Crystal  Space group  Theory  Remark  Highest Γ-point phonon frequency [cm^-1]
Sc2InN3  Cmcm, no. 63  PBEsol  without LO-TO splitting  573
LiCd2GaS4  I-42m  SevenNet-0 (machine-learned potential)  without LO-TO splitting  301